Simulation summary

We ran transition-state theory on rev-vdW-DF2//r²SCAN+rVV10 on the reaction MoCl5 → MoCl4* + Cl* at a full inhibitor layer of imidazole (bound by imidazole → C3H3N2* + ½ H2; 6.1 per nm²) on bare W(110) (1.48 nm² cell, gas at 10 Pa) (remark: not checked against measurements; each molecule is taken to wait as the bound ion; other bonds change too; the adsorbed precursor is ionized, so this holds only at about one per cell; the inhibitors move aside, over an unknown barrier; the product can fall back, so it assumes a further step that takes 1 s; with estimated vibrations) and found that its log10(r_net / s⁻¹) per site at 250 °C, competing reactions neglected is -8.6, its log10(r_net / s⁻¹) per site at 400 °C, competing reactions neglected is -6.9 and its log10(r_net / s⁻¹) per site at 550 °C, competing reactions neglected is -5.8.

We ran transition-state theory on optB88-vdW//r²SCAN+rVV10 on the reaction [C6H6N]H* + HfCl4 → [C6H6N]HfCl3* + HCl at a full inhibitor layer of aniline (bound by aniline → aniline*; 1.8 per nm²) on bare Pt(111) (1.67 nm² cell, gas at 10 Pa) (remark: not checked against measurements; no saddle was found; the products lie above the transition state; with estimated vibrations) and found that its log10(r_net / s⁻¹) per site at 150 °C, competing reactions neglected is -7.6.

When the reaction Ru(tmm)(CO)3 → Ru(tmm)(CO)2* + CO (Ru(tmm)(CO)3 = tricarbonyl(trimethylenemethane)ruthenium) at a full inhibitor layer of pinacolborane (bound by HBpin + H* → BC6H12O2* + H2; 1.7 per nm²) on amorphous Si3N4 with 4.3 NH2 and 4.3 NH per nm² (1.16 nm² cell, gas at 10 Pa) is calculated with transition-state theory on HSE06-D3(BJ)//r²SCAN+rVV10 (remark: not checked against measurements; a spectator ligand has slipped on or left its metal; from a constrained structure, not a true saddle; its edge-sharing tetrahedra may be unusually reactive; one patch of a glass that a learned potential made; the constraint may raise the top; the slab has a lower form; with estimated vibrations), the log10(r_net / s⁻¹) per site at 150 °C, competing reactions neglected is -28.5, the log10(r_net / s⁻¹) per site at 250 °C, competing reactions neglected is -23.1 and the log10(r_net / s⁻¹) per site at 350 °C, competing reactions neglected is -19.4.

When the reaction O-H* + Ru(acac)3 → O-Ru(acac)2* + Hacac (Ru(acac)3 = tris(acetylacetonato)ruthenium) at a full inhibitor layer of (dimethylamino)trimethylsilane (bound by SiMe3(NMe2) + H* → SiC3H9* + C2H7N; 2.8 per nm²), less one molecule per cell, on a-SiO2 (4.1 OH/nm²) (1.45 nm² cell, gas at 10 Pa) is calculated with transition-state theory on r²SCAN+rVV10 (remark: not checked against measurements; crowded by its periodic images; from a constrained structure, not a true saddle; one patch of a glass that a learned potential made; the slab has a lower form; the top may be a constrained point on the way into the layer; with estimated vibrations), the log10(r_net / s⁻¹) per site at 150 °C, competing reactions neglected is -14.9, the log10(r_net / s⁻¹) per site at 250 °C, competing reactions neglected is -13.0 and the log10(r_net / s⁻¹) per site at 350 °C, competing reactions neglected is -11.6.